Computed values

ordered Cd0.5Hg0.5S0.5Se0.5 [P3m1, #156] by Stillinger-Weber (force field) => polycrystalline shear modulus in the Voigt-Reuss-Hill approximation 28.42 GPa, E_Hill 73.17 GPa, c11 96.48 GPa, c12 38.14 GPa, c13 35.96 GPa, c33 103.4 GPa
CsRb3OBr2 [Immm] by MACE-MPA-0 (machine-learned potential) => polycrystalline shear modulus in the Voigt-Reuss-Hill approximation 6.77 GPa, E_Hill 17.40 GPa, highest Γ-point phonon frequency of the simulation cell 250.2 cm^-1, VRH Poisson's ratio 0.284, polycrystalline longitudinal sound velocity 2.574 km s⁻¹, polycrystalline transverse sound velocity 1.413 km s⁻¹